DFT results

| compound | space group | theory | remark | enthalpy of mixing ΔH_mix from the I4/mmm end members NbAl₃ and MoAl₃ [meV atom⁻¹] |
|---|---|---|---|---|
| NbMo2Al9 | Fmmm | HSE06 | doubtful: the cell and its end members may not have kept one structure | -8.180 |